r2SCAN run on diffusion of the pair of substitutional Al and a vacancy on Ni sites along the (011) twin boundary in MnP-type NiSi (remark: not checked against measurements) finished: segregation energy relative to the same defect in bulk NiSi (negative = favourable) = -0.75 eV
TASK run on a regular As-As bond near the interface of Al2O3 on As-terminated In0.5Ga0.5As(001), 1.2 Å into the In0.5Ga0.5As from interface 2, the lower As-terminated (001) face of In0.5Ga0.5As against Al2O3 (remark: one site in one model; one charge is only metastable; a lower state of another sort isn't counted; includes a wider rearrangement of the stack; the same calculation in HSE06 missed its lab check) finished: Fermi level position above the In₀.₅Ga₀.₅As VBM where the stable charge state changes between +1 and 0 = -0.44 eV